Computed values

formula; case; functional; remark; Gibbs energy of activation at 25 °C taken as the largest increase from the reactants or any preceding minimum [kJ/mol]; common logarithm of the transition-state theory (TST) rate per bond per second in 1 molar etchant at 25 °C
the aqueous cleavage of the Si-O bond of Si(OH)3-OC2H5 (a cluster model of deposited SiO2) by acid hydrolysis with H3O⁺; 3 further explicit waters, etchant at 1 mol/L, associative path; LC-ωPBE-D3(BJ)/SMD//B3LYP-D4; "this method missed its lab check; probably too high, as the hydronium must stay beside the bond"; 71.4; 0.3